Simulation summary

r2SCAN+rVV10 run on β-Si₃N₄(0001) with 6.0 NH₂/nm² and 6.0 NH/nm², band of the symmetric N-H stretch of hydrogen-bonded NH2 bonded to Si (one mode per cell) at the reacting site after the step N-H* + Si(nPr)(OMe)3 → N-Si(nPr)(OMe)2* + MeOH, 1.5 nm² surface cell (remark: such values missed their lab check in r2SCAN+rVV10; the product may have lower forms; rough for a hydrogen-bonded group) finished: anharmonic wavenumber ν̃_anh (Morse approximation) = 3309 cm-1
r2SCAN+rVV10 run on Q³ α-cristobalite SiO₂(101) surface (4.9 SiOH nm⁻²), band of the O-H stretch of weakly hydrogen-bonded OH bonded to Si (4 modes per cell) at the reacting site before the step O-MoOCl3* + H2O → O-MoOCl2(OH)* + HCl (earlier: MoOCl4 binds at O-H and loses Cl as HCl), 1.6 nm² surface cell (remark: such values missed their lab check in r2SCAN+rVV10; rough for a hydrogen-bonded group) finished: anharmonic wavenumber ν̃_anh (Morse approximation) = 3555 cm-1